Computed values

## CaMgHg2Zn3S7 in Cm, at 2 GPa
r2SCAN results
average volume per atom: 22.4 A^3/atom

## BaScCuSe₃ in Cmcm, No. 63
SevenNet-l3i5 (machine-learned potential) results
average volume per atom: 24.5 A^3/atom

## Pb₆STe₅ in C2/m, No. 12, under biaxial strain of -2% in the (010) plane
r2SCAN results
average volume per atom: 32.5 A^3/atom

## WPd₂Se₆ in C2/m, No. 12
r²SCAN+rVV10 results
average volume per atom: 20.9 A^3/atom